crystal	space group	case	method	result
ordered Ge<sub>0.125</sub>Si<sub>0.875</sub>	P-43m	aluminum substituting for silicon (Al<sub>Si</sub>) (next to 1 Ge and 3 Si), 1 of 28 replaced	DFT-PBEsol	a-axis length 5.482 Å; average distance from the dopant site to its 4 nearest neighbors 2.433 Å; ΔV<sub>atom</sub>/V<sub>atom</sub> 0.745 %
InGaZnO<sub>4</sub>	R3m	neutral missing oxygen atom (v<sub>O</sub>) (next to 1 Ga), +0.8% biaxial epitaxial strain on (0001) (ordered-phase indexing), 28-atom simulation cell	DFT-PBE	maximum displacement of a host atom from its unrelaxed position 0.136 Å